First-principles data

- Pb₆S₅ [C2/m, #12], (010)-oriented surface: r2SCAN+rVV10 surface energy σ 0.37 J/m2
- AgPd7O12 [P2/m], (101) surface: r2SCAN+U (remark: perhaps lowered by a distortion) surface energy σ 1.07 J/m2
- Ba₂HfZrN₄ [I4̄, #82], (100)-oriented surface: DFT-r2SCAN surface energy σ 1.49 J/m2
- LaGd [P63/mmc], (10-13) surface: DFT-r2SCAN surface energy σ 0.88 J/m2
- Rb₂MgZn₂Si₂H₁₀ [P1̄, #2], (101̄)-oriented surface: DFT-r2SCAN surface energy σ 0.20 J/m2
- Ti₃V₂As₃ [P6₃/mcm, #193], (101̄2)-oriented surface: r2SCAN+rVV10 surface energy σ 1.65 J/m2
- LiCuSnS₃ [Cc, #9], (010)-oriented surface: DFT-r2SCAN surface energy σ 0.44 J/m2
- BaMgH₃Cl [Pnma, #62], (001)-oriented surface: DFT-r2SCAN surface energy σ 0.39 J/m2
- Si₂ON₂ [Ima2, #46], (100)-oriented surface: DFT-r2SCAN surface energy σ 2.79 J/m2
- Sr16Bi7PdPtSc7O48 [P-1], (1-11) surface: DFT-r2SCAN (remark: may be polar) surface energy σ 1.32 J/m2
- AlW(PO4)3 [R-3], (01-12) surface: DFT-r2SCAN surface energy σ 0.83 J/m2
- HgAl₄O₇ [C2/c, #15], (100)-oriented surface: DFT-r2SCAN surface energy σ 1.05 J/m2
- BaThSiO5 [P21/c], (10-1) surface: DFT-r2SCAN surface energy σ 0.52 J/m2
- Ta₇Ni₁₈Pd₃ [P2₁/m, #11], (001)-oriented surface, spin-unpolarized: DFT-r2SCAN surface energy σ 1.72 J/m2
- Zr₄CoNi₃Ge₄ [P4̄3m, #215], (221)-oriented surface: DFT-r2SCAN surface energy σ 2.11 J/m2
- ThPtGe [F4̄3m, #216], (100)-oriented surface: DFT-r2SCAN (remark: may be polar) surface energy σ 1.37 J/m2
- Mg₃V₂O₈ [P4₃32, #212], (110)-oriented surface: DFT-r2SCAN surface energy σ 1.23 J/m2
- Ba7Bi2Te4 [P1], (2-10) surface: r2SCAN+rVV10 surface energy σ 0.52 J/m2
- B2 DyMg, (210)-oriented surface: DFT-r2SCAN surface energy σ 1.10 J/m2
- Th₂CuAl [Amm2, #38], (001)-oriented surface: DFT-r2SCAN surface energy σ 1.01 J/m2
- Cu4Mg4NiO9 [C2/m], (60-1) surface: DFT-r2SCAN surface energy σ 0.81 J/m2
- pyrochlore Lu2Ti2O7 [Fd-3m], (100) surface: DFT-r2SCAN surface energy σ 1.59 J/m2
- PtAg₂ [Immm, #71], (031)-oriented surface: r2SCAN+rVV10 surface energy σ 1.45 J/m2
- GaZrSe [P4/nmm, #129], (001)-oriented surface: DFT-r2SCAN surface energy σ 0.33 J/m2
- InGa₃As₄ [P4̄3m, #215], (310)-oriented surface: DFT-r2SCAN surface energy σ 0.80 J/m2
- KNbTe₂ [Cm, #8], (111̄)-oriented surface: r2SCAN+rVV10 surface energy σ 0.43 J/m2
- Sc2TaC2 [P-3m1], (01-13) surface: DFT-r2SCAN surface energy σ 1.57 J/m2
- PtTcP₈F₂₄ [P4̄3m, #215], (210)-oriented surface: r2SCAN+rVV10 (remark: perhaps lowered by a distortion) surface energy σ 0.09 J/m2
- Ba₃Pd₂ [P6₃/mmc, #194], (0001)-oriented surface: DFT-r2SCAN surface energy σ 0.22 J/m2
- Zr₃Ni [Pnma, #62], (120)-oriented surface, spin-unpolarized: DFT-r2SCAN surface energy σ 1.87 J/m2
- BeZnGe₂As₄ [I4̄, #82], (112)-oriented surface: DFT-r2SCAN (remark: may be polar) surface energy σ 0.92 J/m2
- SrCaSiO₄ [Pnma, #62], (010)-oriented surface: DFT-r2SCAN surface energy σ 1.08 J/m2